{"compound": "distorted cubic TaN(100) without adsorbates", "system": "surface Ta atom (bonded to 5 N, and to O of the adsorbate; 0.3 Å below the adsorbate-free surface's top heavy atom; one of 2 alike) beside intact adsorbed MoO2Cl2, coverage 0.65 per nm²", "method": "PBEsol ΔSCF on r2SCAN+rVV10 geometries", "remark": "its lab check passed, but had no case like this; the thin slab distorts; the surface is metastable, as it has a lower form; the slab is probably too thin, so it may be 0.4 eV off; its calibration, in a metal, may not carry over", "Ta 4f7/2 core-electron binding energy (CEBE) from E_F on a scale anchored to one measured line [eV]": 24.01}